Task: estimate the rev-vdW-DF2 result for the reaction TaHCp2* → TaH(Cp)* + (Cp)* on N-terminated ε-TaN(10-11).
Answer: Ta-C distance in the transition state (breaking bond) 2.73 Å, magnitude of the transition state's imaginary frequency (rigid slab) 75 cm-1, net Bader charge on the adsorbate in the transition state -0.28 e and zero-point correction to the forward barrier 0.03 eV